At the PBEsol on HSE06 geometries level, H at an interstitial site (H_i) in zinc-blende Si0.5Ge0.5 [F-43m] (an ordered alloy, charge 0, spin 1/2, about C3v symmetry, nucleus: Si with 4 Ge at 2.40 to 2.42 Å, 2.41 Å from the atom with the most spin, mean of 3 alike) (remark: this charge is never the stable one; probably depends on the cell's size; sensitive to the k-mesh; the isotropic part lacks core polarization) shows an isotropic ²⁹Si hyperfine coupling a of -1.29 MHz and an axial ²⁹Si hyperfine coupling b (A∥ = a + 2b) of -1.76 MHz.

At the r2SCAN on HSE06 geometries level, Ga on Si's site next to N on O's site in alpha-quartz SiO2 [P3221] (charge +1, spin 1/2, about C1 symmetry, nucleus: Si with 4 O at 1.58 to 1.73 Å, 2.83 Å from the atom with the most spin) (remark: the isotropic part lacks core polarization) shows an isotropic ²⁹Si hyperfine coupling a of 8.54 MHz and an axial ²⁹Si hyperfine coupling b (A∥ = a + 2b) of -0.48 MHz.

At the r2SCAN on HSE06 geometries level, interstitial N in 3C-SiC [F-43m] (3C polytype, charge 0, spin 1/2, about C2v symmetry, nucleus: Si with 4 C at 1.88 to 1.89 Å, 3.1 Å from the atom with the most spin, mean of 2 alike) (remark: the isotropic part lacks core polarization) shows an isotropic ²⁹Si hyperfine coupling a of -5.39 MHz and an axial ²⁹Si hyperfine coupling b (A∥ = a + 2b) of -0.58 MHz.

According to DD-PBE0 on HSE06 geometries, a Sn dopant on a Si site (SnSi) in beta-Si3N4 (charge -1, spin 1/2, about Cs symmetry, nucleus: Si with 4 N at 1.67 to 1.76 Å, 3.02 Å from the atom with the most spin, mean of 2 alike) (remark: this charge is never the stable one; the isotropic part lacks core polarization) has an isotropic ²⁹Si hyperfine coupling a of 4.50 MHz and an axial ²⁹Si hyperfine coupling b (A∥ = a + 2b) of -1.15 MHz.